Within DFT-r2SCAN, Sc2S2Te (space group Immm) ((100) in-plane biaxial strain of +4.5%) is found to have a longest distance from S to its first shell of neighbours of 2.696 Å and a strain normal to the (100) plane of -2.102 %.

Ag3PS4 (space group Pmn21) was studied in DFT-r2SCAN, where its longest distance from S to its first shell of neighbours equals 2.071 Å.

S (space group Cmme) (8 GPa) was studied in HSE06+D3, where its longest distance from S to its first shell of neighbours equals 1.847 Å and its change in volume equals -28.87 %.

BaAg2GeSSe3 (space group P1) (uniaxial strain ∥ [100]: -2%) was studied in DFT-HSE06, where its longest distance from S to its first shell of neighbours equals 2.764 Å and its mean transverse strain equals 0.615 %.

Sc2SSe2 (space group Immm) ((001) in-plane biaxial strain of +3%) was studied in DFT-r2SCAN, where its longest distance from S to its first shell of neighbours equals 2.633 Å and its strain normal to the (001) plane equals -1.718 %.

Within DFT-r2SCAN, MgV2S6 (space group C2/m) ((001) in-plane biaxial strain of +3%) is found to have a longest distance from S to its first shell of neighbours of 2.756 Å and a strain normal to the (001) plane of -2.278 %.

Within DFT-r2SCAN, MgGaAlSeS2Te (space group P1) ((001) in-plane biaxial strain of +1.6%) is found to have a longest distance from S to its first shell of neighbours of 2.504 Å and a strain normal to the (001) plane of -2.056 %.

Within DFT-r2SCAN, InS (space group Pnnm) (-1% biaxial strain in the (100) plane) is found to have a longest distance from S to its first shell of neighbours of 2.549 Å and a strain normal to the (100) plane of 2.087 %.

Within DFT-r2SCAN, Tl2Au2Se3S (space group Amm2) (uniaxial strain ∥ [010]: +1.2%) is found to have a longest distance from S to its first shell of neighbours of 2.393 Å and a mean transverse strain of -0.308 %.

GaAlS2Se (space group Cm) (+1.2% uniaxial strain along [010]) was studied in DFT-r2SCAN, where its longest distance from S to its first shell of neighbours equals 2.328 Å and its mean transverse strain equals -0.235 %.

Cu3PS4 (space group Pmn21) (-0.5% biaxial strain in the (010) plane) was studied in DFT-r2SCAN, where its longest distance from S to its first shell of neighbours equals 2.315 Å and its strain normal to the (010) plane equals 0.439 %.

Within DFT-HSE06, chalcostibite CuSbS2 is found to have a longest distance from S to its first shell of neighbours of 2.426 Å.